Computed values

Interstitial Ti in alpha-SnO in P4/nmm (with the pure elements as reservoirs) was studied in HSE06 (remark: an unsure finite-size correction; a lower state may be missing; a hybrid suits this metal reservoir poorly; not checked against measurements), where its formation energy with Fermi level in mid gap equals 0.15 eV, its formation energy with Fermi level at valence band top (charge +2) equals -0.18 eV and its formation energy with Fermi level at valence band top (charge +1) equals 0.05 eV.
Within HSE06, Pd at the Al position (Pd_Al) in YAG (yttrium aluminum garnet) in Ia-3d (Wyckoff 16a site with 6 O neighbours, mean distance 1.92 Å, chemical potentials set to the elemental phases) (remark: a hybrid suits this metal reservoir poorly; not checked against measurements) is found to have a formation energy with Fermi level in mid gap of 7.89 eV, a most stable charge with Fermi level in mid gap of 0.00 e, a formation energy with Fermi level at valence band top (charge +1) of 5.07 eV, a formation energy with Fermi level at valence band top (charge 0) of 7.89 eV, a formation energy with Fermi level at valence band top (charge -1) of 11.24 eV and a formation energy with Fermi level at valence band top (charge -2) of 16.41 eV.
Within r²SCAN+rVV10 with HSE06 band edges, Bi at the S position (Bi_S) in stibnite antimony sulfide in Pnma (Wyckoff 4c, CN = 3 (Sb), d_avg = 2.75 Å, μ_i = μ_i(elemental phase)) (remark: a lower state may be missing; not checked against measurements) is found to have a formation energy with Fermi level in mid gap of 1.50 eV and a most stable charge with Fermi level in mid gap of 1 e.
Within rev-vdW-DF2 with HSE06 band edges, Ta at the In position (Ta_In) in Al3 As4 In1 in P-43m (ordered alloy, chemical potentials referenced to the elemental phases) (remark: not checked against measurements) is found to have a formation energy with Fermi level in mid gap of 2.41 eV and a most stable charge with Fermi level in mid gap of 1 e.
Cd at the Nb position (Cd_Nb) in B-niobium(V) oxide (μ_i = μ_i(pure element) for every species) was studied in rev-vdW-DF2 with HSE06 band edges (remark: not checked against measurements), where its formation energy with Fermi level in mid gap equals 8.44 eV and its most stable charge with Fermi level in mid gap equals -3 e.
Pd at the Bi position (Pd_Bi) in Bi1 Sb1 Te3 in P2/m (ordered alloy, chemical potentials referenced to the elemental phases) was studied in HSE06 (remark: an unsure finite-size correction; a hybrid suits this metal reservoir poorly; not checked against measurements), where its formation energy with Fermi level in mid gap equals 0.28 eV, its most stable charge with Fermi level in mid gap equals -1 e, its formation energy with Fermi level at valence band top (charge 0) equals 0.48 eV, its formation energy with Fermi level at valence band top (charge -1) equals 0.60 eV and its formation energy with Fermi level at valence band top (charge -3) equals 1.41 eV.
Within rev-vdW-DF2 with HSE06 band edges, S at the As position (S_As) in Al1 As8 Ga7 in F-43m (site 16e of an ordered alloy, neighbours 1×Al and 3×Ga, ⟨d⟩ = 2.45 Å, all Δμ = 0 (elemental references)) (remark: not checked against measurements) is found to have a formation energy with Fermi level in mid gap of -0.35 eV and a most stable charge with Fermi level in mid gap of 1 e.
Within rev-vdW-DF2 with HSE06 band edges, Er on In's site in InAlP2 in P-4m2 (with the pure elements as reservoirs) (remark: the guest's 4f shell is frozen; not checked against measurements) is found to have a formation energy with Fermi level in mid gap of -1.00 eV and a most stable charge with Fermi level in mid gap of 0.00 e.
Within rev-vdW-DF2 with HSE06 band edges, Cd at the Ge position (Cd_Ge) in alpha-germanium monoselenide (μ_i = μ_i(pure element) for every species) (remark: not checked against measurements) is found to have a formation energy with Fermi level in mid gap of 0.10 eV and a most stable charge with Fermi level in mid gap of 0.00 e.
A potassium atom occupying a zinc lattice site in zinc-blende ZnSe in F-43m (chemical potentials referenced to the elemental phases) was studied in r²SCAN with HSE06 band edges (remark: not converged with the cell's size; not checked against measurements), where its formation energy with Fermi level in mid gap equals 1.38 eV and its most stable charge with Fermi level in mid gap equals -1 e.
Bi at the Ga position (Bi_Ga) in Al1 Ga3 P4 in P-43m (ordered alloy, chemical potentials referenced to the elemental phases) was studied in r²SCAN with HSE06 band edges (remark: not checked against measurements), where its formation energy with Fermi level in mid gap equals 3.07 eV and its most stable charge with Fermi level in mid gap equals 0.00 e.
Within HSE06, Be at the In position (Be_In) in Al1 As4 In3 in P-43m (ordered alloy, chemical potentials referenced to the elemental phases) (remark: not checked against measurements) is found to have a formation energy with Fermi level in mid gap of 0.65 eV, a most stable charge with Fermi level in mid gap of -1 e and a formation energy with Fermi level at valence band top (charge -1) of 1.17 eV.